An ordered alloy with Sc on 1 of 8 Ga sites in GaN (P63mc) (wurtzite structure, neutral Ga7ScN8 cell of symmetry P3m1, in tension along [0001], other stresses relaxed) was studied in r2SCAN, where its minimum Ga–N distance at maximum stress among atoms that are neighbors in the unstrained crystal equals 1.95 Å, its d$_{max}$(Ga–N) at peak stress over pairs that are neighbors at zero strain equals 2.32 Å, its minimum Sc–N distance at maximum stress among atoms that are neighbors in the unstrained crystal equals 2.07 Å and its d$_{max}$(Sc–N) at peak stress over pairs that are neighbors at zero strain equals 2.25 Å.